Ta2VN5 (space group C2/m, monoclinic) by r²SCAN -> crystal density 8.29 g cm⁻³, energy relative to the most stable decomposition products 92 meV per atom, cohesive energy E_c 6.66 eV per atom, total DOS at the Fermi energy 0.08 per eV per atom
LaAl3Te6 (space group P6_422, hexagonal) by r2SCAN+rVV10 -> crystal density 4.88 g cm⁻³, energy relative to the most stable decomposition products 46 meV per atom, cohesive energy E_c 3.87 eV per atom